First-principles data

Task: estimate the r2SCAN result for a-Ga₂O₃–ZnO (42.9 mol% Ga₂O₃, 57.1 mol% ZnO) (remark: a learned potential made the glass).
Answer: static dielectric constant 11.734

Task: estimate the r2SCAN result for a-Si₀.₃₉Al₀.₃₇B₀.₂₄O₀.₆₈N₀.₆₈ (remark: a learned potential made the glass).
Answer: static dielectric constant 7.308

Q: What does r2SCAN give for a-Hf₀.₅₂Y₀.₄₈O₀.₈₃N₀.₆₂ (remark: a learned potential made the glass)?
A: The static dielectric constant is 23.893.

Q: What does r2SCAN give for a-Ge₁₆Se₇₅S₉ (at.%) (remark: a learned potential made the glass)?
A: The static dielectric constant is 8.134.

Q: What does r2SCAN give for amorphous La66Ti21Zr13 oxide (remark: a learned potential made the glass)?
A: The static dielectric constant is 25.549.

Task: estimate the r2SCAN result for a-Al₂O₃–Ta₂O₅–ZrO₂–Sc₂O₃ (62.7 mol% Al₂O₃, 11.8 mol% Ta₂O₅, 18.2 mol% ZrO₂, 7.3 mol% Sc₂O₃) (remark: a learned potential made the glass).
Answer: static dielectric constant 13.025

Task: estimate the r2SCAN result for amorphous Pb29Zn17La10Te44 oxide (remark: a learned potential made the glass).
Answer: static dielectric constant 18.004

Task: estimate the r2SCAN result for amorphous Ge40Si27Se33 (remark: a learned potential made the glass).
Answer: static dielectric constant 15.536

Q: What does r2SCAN give for a-In₇Te₂₄Se₆₉ (at.%) (remark: a learned potential made the glass)?
A: The static dielectric constant is 17.392.

Task: estimate the r2SCAN result for a-Ge₈As₁₅Te₉S₆₈ (at.%) (remark: a learned potential made the glass).
Answer: static dielectric constant 8.802

Task: estimate the r2SCAN result for a-Ge₄₃Te₂₄Se₃₃ (at.%) (remark: a learned potential made the glass).
Answer: static dielectric constant 23.126

Task: estimate the r2SCAN result for a-Si₁₇Se₈₃ (at.%) (remark: a learned potential made the glass).
Answer: static dielectric constant 6.543

Q: What does r2SCAN give for amorphous Hf78Sc14Ta8 oxide (remark: a learned potential made the glass)?
A: The static dielectric constant is 21.321.

Q: What does r2SCAN give for a-Ge₁₂Sb₂₂Se₁₃S₅₃ (at.%) (remark: a learned potential made the glass)?
A: The static dielectric constant is 14.112.

Task: estimate the r2SCAN result for a-Ge₂₅As₅Te₂₃Se₄₇ (at.%) (remark: a learned potential made the glass).
Answer: static dielectric constant 13.812

Task: estimate the r2SCAN result for a-Ta₂O₅–Nb₂O₅–GeO₂ (45.4 mol% Ta₂O₅, 22.7 mol% Nb₂O₅, 31.9 mol% GeO₂) (remark: a learned potential made the glass).
Answer: static dielectric constant 17.514

Task: estimate the r2SCAN result for a-GeO₂–Ga₂O₃–Ta₂O₅ (84.4 mol% GeO₂, 10.4 mol% Ga₂O₃, 5.2 mol% Ta₂O₅) (remark: a learned potential made the glass).
Answer: static dielectric constant 7.239

Q: What does r2SCAN give for amorphous Hf30La30Al21Si19 oxide (remark: a learned potential made the glass)?
A: The static dielectric constant is 15.453.

Task: estimate the r2SCAN result for amorphous Ga53In25Al12Zn10 oxide (remark: a learned potential made the glass).
Answer: static dielectric constant 12.051

Q: What does r2SCAN give for a-Ge₄₄Sb₂₅Se₃₁ (at.%) (remark: a learned potential made the glass)?
A: The static dielectric constant is 24.405.

Q: What does r2SCAN give for a-SiO₂–GeO₂ (84 mol% SiO₂, 16 mol% GeO₂) (remark: a learned potential made the glass)?
A: The static dielectric constant is 4.299.

Q: What does r2SCAN give for amorphous Zn56Ga44 oxide (remark: a learned potential made the glass)?
A: The static dielectric constant is 12.373.

Task: estimate the r2SCAN result for a-In₁₁Si₃₁Te₅₈ (at.%) (remark: a learned potential made the glass).
Answer: static dielectric constant 12.122

Q: What does r2SCAN give for a-ZrO₂–WO₃ (71 mol% ZrO₂, 29 mol% WO₃) (remark: a learned potential made the glass)?
A: The static dielectric constant is 18.744.

Q: What does r2SCAN give for a-Si₂₃Se₇₇ (at.%) (remark: a learned potential made the glass)?
A: The static dielectric constant is 6.434.

Q: What does r2SCAN give for a-Ge₇Se₉₃ (at.%) (remark: a learned potential made the glass)?
A: The static dielectric constant is 7.906.

Task: estimate the r2SCAN result for a-Ta₂O₅–La₂O₃–HfO₂ (51.8 mol% Ta₂O₅, 30 mol% La₂O₃, 18.2 mol% HfO₂) (remark: a learned potential made the glass).
Answer: static dielectric constant 18.945

Task: estimate the r2SCAN result for amorphous Zr93Al7 oxide (remark: a learned potential made the glass).
Answer: static dielectric constant 23.434

Task: estimate the r2SCAN result for a-Hf₀.₉₁Sc₀.₀₉O₁.₂₁N₀.₅ (remark: a learned potential made the glass).
Answer: static dielectric constant 22.069

Q: What does r2SCAN give for a-Ta₂O₅–TiO₂ (85.2 mol% Ta₂O₅, 14.8 mol% TiO₂) (remark: a learned potential made the glass)?
A: The static dielectric constant is 18.714.

Q: What does r2SCAN give for a-La₂O₃–HfO₂–TiO₂ (49.3 mol% La₂O₃, 32.8 mol% HfO₂, 17.9 mol% TiO₂) (remark: a learned potential made the glass)?
A: The static dielectric constant is 24.827.

Q: What does r2SCAN give for a-Al₂O₃–HfO₂–MgO (37 mol% Al₂O₃, 43.8 mol% HfO₂, 19.2 mol% MgO) (remark: a learned potential made the glass)?
A: The static dielectric constant is 12.387.